Computed values

With transition-state theory on r²SCAN+rVV10, we obtain for the reaction [C4H10O3P]* + Ru(tmm)(CO)3 → [C4H10O3P]Ru(tmm)(CO)2* + CO (Ru(tmm)(CO)3 = tricarbonyl(trimethylenemethane)ruthenium) at a full inhibitor layer of butylphosphonic acid (bound by BuPO3H2 → PC4H10O3* + ½ H2; 5.4 per nm²), less one molecule per cell, on clean Cu(111) (cell footprint 1.48 nm², gas pressure set to 10 Pa) (remark: not checked against measurements; from a constrained structure, not a true saddle; the products lie above the transition state; the reference layer relaxed to a lower form; the top may be a constrained point on the way into the layer; with estimated vibrations) a Arrhenius activation energy of the reaction from the adsorbed state (250 °C) of 2.69 eV, a log10 of the prefactor of the reaction from the adsorbed state in s⁻¹ (250 °C) of 12.1, a log10 of the rate constant of the reaction from the adsorbed state in s⁻¹ (250 °C) of -13.8 and a log10 of the reaction probability per collision (250 °C) of -32.8.